Y2Zr2PbSb (Imma) by DFT (r2SCAN) → computed electronic band gap 0.00 eV